First-principles data

Task: estimate the DFT-HSE06 result for an Y_{Sn} center in rutile SnO2 (charge +1, spin 1, about C2v symmetry, nucleus: Sn with 6 O at 2.04 to 2.08 Å, 4.76 Å from the atom with the most spin, mean of 4 alike) (remark: the isotropic part lacks core polarization).
Answer: isotropic ¹¹⁹Sn hyperfine coupling constant A_iso 9.47 MHz and anisotropic part (A∥ − a)/2 of the ¹¹⁹Sn hyperfine interaction -0.50 MHz